Computed values

When Nb4Ni in Fmmm, orthorhombic is calculated with MACE-MPA-0 (machine-learned potential) (remark: without LO-TO splitting), the highest phonon wavenumber at q = 0 (without LO–TO splitting) is 190 1/cm. We ran LDA on the (010) surface of CdHg2Se3 in Cc (13.0 Å film) and found that its calculated energy band gap is 0.55 eV. When a (010)-oriented surface of AsGaIn2P2 in Cm, monoclinic (10.2 Å thick film) is calculated with LDA, the calculated energy band gap is 0.97 eV. We ran HSE06 on In2GaAl3As6 in P1 and found that its calculated maximum bandgap in the neighbourhood of the Fermi energy is 1.480 eV and its calculated gap between the highest occupied and lowest unoccupied levels is 1.480 eV.